r2SCAN ΔSCF gives the complex formed by lanthanum substituting for hafnium and niobium substituting for hafnium in monoclinic HfO₂ (charge 0, atom: Nb with 7 O at 1.87 to 2.24 Å, part of the defect) (remark: such values missed their lab check, which had only other elements) a Nb 3d core-level shift with respect to Nb_Hf in the +1 charge state of -0.34 eV, an initial-state Nb 3d binding-energy shift with respect to the Nb_Hf defect with charge +1 of -0.37 eV and a final-state component of the Nb 3d CLS (vs. Nb_Hf with q = +1) of 0.03 eV.

PBEsol ΔSCF on r2SCAN geometries gives the complex formed by gallium substituting for zirconium and niobium substituting for zirconium in monoclinic O₂Zr (space group P2₁/c, no. 14) (charge 0, atom: Nb with 7 O at 1.93 to 2.33 Å, part of the defect) (remark: such values missed their lab check, which had only other elements) a Nb 3d core-level shift with respect to Nb_Zr in the +1 charge state of -0.37 eV.